First-principles data

amorphous In-Ga oxide (In:Ga = 1:1), O atom (bonded to 1 In and 2 Ga; 2.60 Å from the defect) at interstitial H (charge -1; as H on metal; nearest metals In at 1.8 Å, In at 2.1 Å, In at 3.1 Å, Ga at 3.3 Å and Ga at 3.3 Å) by r2SCAN (remark: not checked against measurements; a learned potential made the glass; usually not the lowest form at this charge; includes a lasting rearrangement of the glass; without the cell's charged background, about 0.2 eV higher per unit of positive charge; with the core hole its sign may differ) => initial-state ΔBE(O 1s) vs. the O mean in the defect-free film -0.35 eV, defect-induced initial-state shift in the O 1s binding energy of the same atom -0.10 eV
Sn-O cleavage by aqueous HO2⁻ (O-O bond preserved) in a Sn(OH)3-OSn(OH)3 cluster representing SnO2, pathway with the entering group first bound to the metal, at 1 M etchant with 3 more explicit waters by ωB97M-V/SMD//B3LYP-D4 (remark: this method missed its lab check; includes the metal's uptake of water; the metal may hold too few waters; forms with a further bridge, which can be much lower, were left out) => G_rel of the reactant complex (RC) at 25 °C, with the infinitely separated reactants set to zero -128.7 kJ mol⁻¹, free energy of the Sn–O bond-forming transition state TS1 relative to the isolated reactants at 25 °C -123.6 kJ mol⁻¹, ΔG for forming the first intermediate, with the bond unbroken and a new non-water ligand on the metal, from the separate reactants at 25 °C -147.9 kJ mol⁻¹, G(INT2) − G(separated reactants) at 25 °C (bond intact, new non-aqua ligand on the metal) -141.6 kJ mol⁻¹, ΔG(separated reactants → product complex) at 25 °C -108.0 kJ mol⁻¹
clean Si(001)-(2×1) surface, band of the bend of SiH bonded to three Si (2 modes per cell) at the reacting site after the step SiH3Cl(g) → SiH2Cl* + H* (at neighbouring atoms of two dimers in one row (bare Si and bare Ge)), simulation cell of 2.4 nm² by r2SCAN+rVV10 (remark: the product may have lower forms) => harmonic wave number of the lowest-energy mode in the band 621 1/cm, max. harmonic freq. in the band 629 1/cm
wurtzite AlN (P63mc, No. 186), point defect Ru_Al, charge -2, spin 3/2, about C3v symmetry, nucleus: Al with 4 N at 1.87 to 1.91 Å, 5.26 Å from the atom with the most spin, mean of 6 alike by HSE06 => e²qQ/h of ²⁷Al 2.24 MHz, electric field gradient asymmetry parameter 0.69, N↑ − N↓ in the atom's Voronoi cell 0.002 electrons, site-projected net spin of s character (PAW sphere) 0.001 electrons, local p-channel spin population (PAW-sphere projection) 0.001 electrons
HCOOH* dissociation to COOH* + H* on (CH3)3CN/Mo(321) with 3.0 (CH3)3CN species/nm², A = 1.67 nm² by RPBE//rev-vdW-DF2 (remark: the layer rearranges into a lower form than its reference; the layer has a lower arrangement that the search missed; counts from the reactant's rearranged layer; the search may have missed a lower arrangement of the layer) => energy barrier for the surface reaction from the adsorbed initial state 0.20 eV, Ea of the reverse step, with the products adsorbed apart as the reference 1.05 eV
Ir(111), with a quarter layer of O in fcc hollows (2×2), surface Ir atom (bonded to O and 9 Ir, and to C of the adsorbate; 1.1 Å below the adsorbate-free surface's top heavy atom) beside intact adsorbed Co(CO)3(NO), coverage 0.98 per nm² by r2SCAN ΔSCF on r2SCAN+rVV10 geometries (remark: its lab check passed, but had no case like this; partly dissociated, with a bond stretched by over 18%; at best metastable, as a reacted form is lower) => EB(Ir 4f7/2) (EF = 0, calibrated to one experimental line) 60.82 eV, XPS chemical shift of Ir 4f7/2 from the substrate component 0.01 eV, initial-state contribution to the Ir 4f7/2 core-level shift relative to the substrate peak -0.12 eV, Ir 4f7/2 XPS shift due to final-state effects, measured from the substrate's own peak 0.13 eV
α-quartz SiO2(0001) surface with a coverage of 9.7 F per nm², etch step (*O)2SiF2 + Cl2(g) → (*O)SiClF2 + *OCl (Cl2 breaking the Si-O back bond), cell area 1.44 nm² by ωB97M-V//r2SCAN+rVV10 with a CCSD(T) cluster correction (remark: r2SCAN+rVV10 missed its lab check on barriers; a lower path may exist) => activation energy from the adsorbed state 3.28 eV, apparent activation barrier relative to the separated reactants 3.09 eV, reverse activation energy 1.13 eV, max_(i<j) (Ej − Ei) along the reaction path 3.28 eV
Al-substituted InP (F-43m, 1.56% Al occupancy on the In site, 3.1×10²⁰ cm⁻³), neutral dopant repeated periodically, cell clamped at the dopant-free r2SCAN+rVV10 lattice, SO coupling ignored by TASK on r2SCAN geometries (remark: not checked against measurements) => number of mobile carriers per dopant in the bands of the host 0.00
H-covered 4H-SiC(000-1) face (H:C = 1:1 in the top layer) after 3.1 H per nm² are replaced by Cl, reaction H(surface) + HCl(g) → Cl(surface) + H2(g), cell area 0.98 nm² by r2SCAN+rVV10 (remark: this method missed its lab check on metals; on the hexagonally stacked one of this polytype's two terraces) => average ΔE of reaction over the coverage range from zero to the present coverage 0.71 eV, mean reaction energy between 1.0 nm⁻² and this coverage 0.73 eV
transition state no. 3 for Si-O bond cleavage of the SiO2 cluster model Si(OH)3-OSiH3 by aqueous H3O⁺-assisted acid hydrolysis, 4 further explicit waters, etchant at 1 mol/L, associative path; at this point: Si-O breaks and 2 H transfers by B3LYP-D4/C-PCM => d(Si–O) for the bond to the leaving group 1.950 Å, imaginary-mode frequency νi (magnitude) 516 1/cm
rhombohedral AlLaO3, H_i–Ca_La center, charge 0, atom: O with 1 H at 0.99 Å, 2 Al at 1.95 to 2.05 Å and 3 La at 2.55 to 2.94 Å, 1.0 Å from the defect by PBEsol ΔSCF on r2SCAN geometries (remark: such values missed their lab check) => O 1s BE shift vs. pristine crystal 2.05 eV
amorphous Ga-Zn oxide (Ga:Zn = 5:1), Ga atom (bonded to 4 O; 3.90 Å from the defect) at interstitial H (charge +1; as a hydroxyl; nearest metals Ga at 2.3 Å, Ga at 2.8 Å, Ga at 2.9 Å, Zn at 2.9 Å and Ga at 3.1 Å) by LAK on r2SCAN geometries (remark: such values missed their lab check; a learned potential made the glass) => C_Q(⁷¹Ga) -19.5 MHz
reaction Si(SiH3)F2-SiH3 + F⁻ (Si-Si cleavage, aqueous, Si cluster model), cluster-continuum, 1 added explicit waters, etchant at 1 M, addition–elimination via an adduct by DLPNO-CCSD(T)/CBS//B3LYP-D4 plus ωB97M-V/SMD solvation (remark: this method missed its lab check; rough, as its top isn't a saddle; with so few waters the barrier may be far off) => largest free energy barrier at 25 °C measured from the reactants or any preceding minimum 62.1 kJ mol⁻¹, log₁₀(k_TST/s⁻¹) per bond (25 °C, [etchant] = 1 M) 1.9
layered hexagonal phase of ZnS with a magnesium cation fraction of 16.7%, constrained to stay flat, unstressed, disorder represented by a single Zn40Mg8S48 quasirandom cell by HSE06 on r2SCAN+rVV10 geometries (remark: this method missed its lab check) => computed energy band gap (counting any defect levels) 2.70 eV
a shorted capacitor of wurtzite Al0.67Sc0.33N (0001) between Mo(110) electrodes, 8 cation planes thick, ordered alloy with zigzag chains of the rarer cation, bcc Mo strained to fit the film, abrupt single-domain model, with Hf in place of all the outermost cations at its top interface, polarized toward the top interface by TASK on r2SCAN+rVV10 geometries (remark: not checked against measurements) => top-contact Schottky barrier for electrons minus that of the stoichiometric contact -0.39 eV
amorphous InGaZnO4 of low density (4.75 g/cm³), Ga atom (bonded to 4 O; 1.68 Å from the defect) at an O vacancy (charge +2; the missing O was bonded to 2 Ga and 2 Zn; nearest metals Ga at 1.7 Å, Zn at 2.1 Å, Ga at 2.5 Å, Zn at 2.7 Å and Ga at 3.1 Å) by r2SCAN (remark: not checked against measurements; a learned potential made the glass; includes a lasting rearrangement of the glass; without the cell's charged background, about 0.2 eV higher per unit of positive charge; with the core hole its sign may differ) => initial-state ΔBE(Ga 1s) vs. the Ga mean in the defect-free film 0.56 eV, defect-induced initial-state shift in the Ga 1s binding energy of the same atom 0.40 eV
AlNi (Pm-3m, No. 221), Ag randomly substituted for Al, Al-site fraction 6%, overall site fraction 2.8/100, no phonons, direction-averaged by LDA + Kubo-Greenwood on PBEsol geometries => ρ_res 5.5 μΩ·cm, ρ_res/c (c = defect concentration) 1.9 μΩ cm per % of sites
EtSH adsorbed on GaN(10-10), with one F on each top Ga and one H on each top N, intact molecule, surface coverage 1.01 nm^-2 by r2SCAN+rVV10 => energy cost of deforming the surface to its adsorbed geometry 0.05 eV, adsorbate preparation energy 0.02 eV, interaction term of the adsorption energy, with adsorbate and surface in their deformed geometries -0.82 eV, adsorption energy contribution from nonlocal vdW correlation -0.29 eV
bare Ru(0001), one impact of a neutral 75 eV Ar atom, incident along the normal, on a line that passes 0.77 Å from Ru at the top and 1.30 Å from Ru 2.0 Å below the top, slab at 0 K, at the moment of the greatest force on the projectile by r2SCAN molecular dynamics (remark: one trajectory, not a mean) => force on the incident particle 137.5 eV/Å, projectile–nearest Ru distance 1.31 Å, height of the topmost host atom minus that of the projectile -0.93 Å, projectile kinetic energy 32.60 eV
baddeleyite-type HfO2, Nb_Hf–La_Hf center, charge -1, spin 1/2, about C1 symmetry, nucleus: Nb with 7 O at 1.97 to 2.27 Å, part of the defect and with the most spin by r2SCAN on HSE06 geometries (remark: not checked against measurements) => eQV_zz/h of the ⁹³Nb nucleus -107 MHz
gaseous YCp2(SH), name: bis(cyclopentadienyl)(sulfanyl)yttrium by binary-encounter-Bethe (BEB) theory on G0W0 levels//ωB97X-D3(BJ) (remark: not checked against measurements) => total electron impact ionisation cross-section at 70 eV 33.3 Å², total electron impact ionisation cross-section at 100 eV 31.8 Å², total electron impact ionisation cross-section at 200 eV 24.6 Å², total electron impact ionisation cross-section at 500 eV 14.2 Å², total electron impact ionisation cross-section at 1000 eV 8.55 Å²
amorphous In-Zn-O with In:Zn = 1:2, Zn atom (neighbours O at 1.94, 1.95, 2.01, 2.35 and 2.41 Å; nearest metal Zn at 3.00 Å; 2.47 Å from the defect) at interstitial H (charge +1; as a hydroxyl; nearest metals Zn at 2.4 Å, Zn at 2.5 Å, Zn at 2.5 Å, In at 2.6 Å and Zn at 2.6 Å) by r2SCAN (remark: not checked against measurements; a learned potential made the glass; without the cell's charged background, about 0.2 eV higher per unit of positive charge; with the core hole its sign may differ) => initial-state ΔBE(Zn 1s) vs. the Zn mean in the defect-free film 0.01 eV, defect-induced initial-state shift in the Zn 1s binding energy of the same atom 0.25 eV
Si-terminated IrSi(011) surface with one Si atom at 2.7 Å depth replaced by Ir, indexed with b < a < c by BEEF-vdW on rescaled rev-vdW-DF2 geometries (remark: the same calculation in rev-vdW-DF2 missed its lab check on pure metals; a whole plane shifted sideways, so it may depend on the slab's size) => formation energy of substitutional Ir on the Si site (referenced to the elemental solids) 3.49 eV
sapphire (Al2O3), Hf_Al–Hf_Al center, charge -1, spin 1/2, about Ci symmetry, nucleus: O with 3 Al at 1.83 to 1.97 Å and 1 Hf at 2.07 Å, 2.07 Å from the atom with the most spin, mean of 2 alike by PBEsol on HSE06 geometries => isotropic hyperfine interaction with the oxygen-17 nucleus 0.11 MHz, ¹⁷O dipolar hyperfine coupling T (A∥ = a_iso + 2T) -3.21 MHz, ¹⁷O quadrupolar coupling constant CQ 2.53 MHz, N↑ − N↓ in the atom's Voronoi cell 0.041 electrons